rev-vdW-DF2 gives FeSi-type CoSi a shortest Co-Co distance of 2.718 Å, a shortest Co-Si distance of 2.313 Å and a shortest Si-Si distance of 2.736 Å.